| compound | symmetry | case | functional | remark | result |
|---|---|---|---|---|---|
| HfO2 | Pca21 | W migration by the vacancy mechanism, path: the lowest for long-range travel along one line, on Hf's site, paired with a vacancy of Hf, charge -2 | r2SCAN | a rival form or path lies close; not checked against measurements | E$_{m}$(ΔV/V$_{0}$ = -1.5%, hydrostatic strain) 2.915 eV; E$_{m}$(ΔV/V$_{0}$ = +1.5%, hydrostatic strain) 2.940 eV; migration energy at -2% biaxial strain in the (001) plane 2.596 eV; migration energy at +2% biaxial strain in the (001) plane 3.260 eV; hopping barrier at ε = -1% under uniaxial stress σ ∥ [100] 2.943 eV; hopping barrier at ε = +1% under uniaxial stress σ ∥ [100] 2.908 eV |
| aqueous cleavage of the In-O bond of In(OH)2(H2O)-OSn(OH)3 (a cluster model of an oxide of In, Ga, Zn or Sn, such as IGZO or ITO) by acid hydrolysis with H3O⁺ | - | reactants plus 3 explicit H2O, etchant conc. 1 M, hydrolysis route | PBE0-D3(BJ)/SMD//B3LYP-D4 | this method missed its lab check; the metal has fewer neighbors than in many solids, so may react far more easily than its film; the metal may hold too few waters; ωB97M-V's barriers on metals are below measured ones; forms with a further bridge, which can be much lower, were left out | Gibbs energy of activation at 25 °C taken as the largest increase from the reactants or any preceding minimum 45.2 kJ/mol; log10 of the per-bond transition state theory rate in s⁻¹ at 25 °C in 1 M etchant 4.9 |
| the product complex of the gas-phase ligand exchange MoCl5 + AlI3 → MoCl4I + AlClI2 | - | doublet | ωB97X-D3(BJ) | - | ΔS(298 K, 1 bar) relative to separated reactants -188.4 J/(mol K); length of the additional Cl-Al bond between the two reactants 2.24 Å; Mayer bond index of the additional Cl–Al bond joining the two reactants 0.70; Hirshfeld charge of the first reactant fragment 0.08 e; fragment spin population of reactant 1 0.91 |
| hydroxylated rutile SnO2(110), with 4.7 terminal OH and 4.7 bridging OH per nm² | - | reaction O-Sn(NMe2)3* → O-SnH(NMe2)2* + MeN=CH2 (β-hydride elimination; following O-H* + Sn(NMe2)4 → O-Sn(NMe2)3* + HNMe2; the grafted Sn is bonded to one O and one OH of the surface), 1.29 nm² cell | r²SCAN+rVV10 | other bonds change too; sensitive to the slab's thickness | ZPE(TS) − ZPE(initial state of the path) -0.16 eV; zero-point vibrational contribution to the energy of reaction to the separated products -0.19 eV |
| cerium-doped ZrO$_{2}$ in the polar Pca2_1 phase, Ce on 6.25% of cation sites | - | (001) film with ε$_{xx}$ = ε$_{yy}$ = 0% in the film plane, one Zr$_{30}$Ce$_{2}$O$_{64}$ SQS supercell, homogeneous reversal via space group Pbcm, O atoms traversing the cation planes | r²SCAN+rVV10 | - | V$_{TS}$ per cation 33.53 Å3; theoretical energy gap (at the transition state) 2.4 eV |
| Ti_Ni substitutional defect at the Σ9 (221)[1$\bar{1}$0] symmetric tilt GB in NiAl (CsCl type) | - | substitutional at a Ni site 1.3 Å from the GB plane, one solute per 0.74 nm² | r2SCAN | not checked against measurements | E$_{seg}$ relative to a substitutional site in bulk NiAl (negative if bound) -0.35 eV |
| Σ57 [1$\bar{1}$0](558) symmetric tilt GB in body-centered cubic molybdenum | - | - | RPBE | the same calculation in r2SCAN missed its lab check | σ$_{GB}$ (grain boundary energy) 1.562 J m⁻² |
| Al3Hf | I4/mmm | interstitial Cl, D022 structure | PBEsol | not checked against measurements; a host atom left its site as it relaxed; may not be converged with the cell's size | defect formation energy relative to the lowest-energy Cl site at the Al-rich limit where a native defect becomes spontaneous 1.74 eV; defect formation energy relative to the lowest-energy Cl site at the Hf-rich limit where a native defect becomes spontaneous 2.02 eV; formation energy above that of the most favorable Cl site, for chemical potentials at the middle of their allowed range 1.65 eV |
| clean (0001) facet of Ru | - | MoCl5 adsorbed on a full inhibitor layer of pyridine (bound by pyridine → pyridine*; 2.5 per nm²), less one molecule per cell,, 1.57 nm² supercell | transition-state theory on rev-vdW-DF2//r²SCAN+rVV10 | not checked against measurements; with estimated vibrations | activation energy for molecular desorption from the Arrhenius equation at 400 °C 5.13 eV; log10 k$_{des}$ (k$_{des}$ in s⁻¹) for desorption of the intact molecule at 250 °C -30.8; log10 k$_{des}$ (k$_{des}$ in s⁻¹) for desorption of the intact molecule at 400 °C -19.8; log10 k$_{des}$ (k$_{des}$ in s⁻¹) for desorption of the intact molecule at 550 °C -12.8 |
| amorphous 1:3:2 indium-gallium-zinc oxide | - | O atom (bonded to 1 In and 2 Ga; 2.96 Å from the defect) at an O vacancy (charge 0; the missing O was bonded to 2 In and 1 Ga; nearest metals In at 1.6 Å, Ga at 1.9 Å, In at 2.0 Å, Ga at 3.2 Å and Ga at 3.2 Å) | r2SCAN | such values missed their lab check; a learned potential made the glass | ¹⁷O quadrupole coupling constant (C_Q) 5.81 MHz; η$_{Q}$ 0.43 |
| amorphous In-Ga-Zn oxide (In:Ga:Zn = 1:1:2) | - | O atom (bonded to 1 Ga and 2 Zn; 3.03 Å from the defect) at an O vacancy holding one H (charge +1; as H on metal; the missing O was bonded to 1 In, 1 Ga and 1 Zn; nearest metals Ga at 1.6 Å, In at 2.1 Å, Zn at 2.4 Å, Zn at 3.2 Å and Zn at 3.3 Å) | LAK on r²SCAN geometries | such values missed their lab check; a learned potential made the glass | ¹⁷O quadrupole coupling constant (C_Q) 4.30 MHz |
| copper dialuminide | I4/mcm | randomly distributed O interstitials, defect-to-lattice-site ratio 11.9:100 | LDA on PBEsol geometries | a cell changed shape, which a film might not allow | g(E$_{F}$), electronic density of states per atom at the Fermi level 0.29 states/(eV atom) |
| unpassivated clean InN(11$\bar{2}$0) surface | - | reaction Ge (adatom) + In (top layer) → Ge (top layer) + In (adatom) (an adatom's exchange into the top layer), 1.40 nm² surface cell | r²SCAN+rVV10 | not checked against measurements | ΔE$_{rxn}$ -1.38 eV |
| amorphous 2:1:1 indium-gallium-zinc oxide | - | O atom (of a hydroxyl; neighbours In at 2.18 Å (which has 5 O), In at 2.28 Å (6 O), In at 2.38 Å (5 O); H at 0.977 Å; 0.98 Å from the defect) at interstitial H (charge +1; as a hydroxyl; nearest metals In at 2.6 Å, Ga at 2.6 Å, In at 2.7 Å, Ga at 2.8 Å and In at 2.8 Å) | r2SCAN | such values missed their lab check; a learned potential made the glass | ¹⁷O quadrupole coupling constant (C_Q) -5.78 MHz; η$_{Q}$ 0.48 |
| an adatom of Hf on free-standing monolayer 1T-HfSe2 | - | - | rev-vdW-DF2 | depends on the cell's size; not checked against measurements | E$_{form}$ of the neutral defect relative to bulk hcp Hf 1.59 eV; energy of formation when neutral, hafnium-rich environment 1.59 eV; energy of formation when neutral, selenium-rich environment 5.41 eV |
| tetragonal (P42/nmc) ZrO2 with Gd on 6.25% of the cation sites and compensating vacancies on 1.56% of the O sites | - | clamped to the polar phase's (111) plane at +2% biaxial strain, in its own lowest orientation, one quasi-random Zr30Gd2O63 cell | LDA | the same calculation in r2SCAN+rVV10 missed its lab check; the tetragonal cell is distorted, and is tetragonal only on average | relative energy with respect to the ferroelectric Pca2_1 film -19.4 meV per formula unit |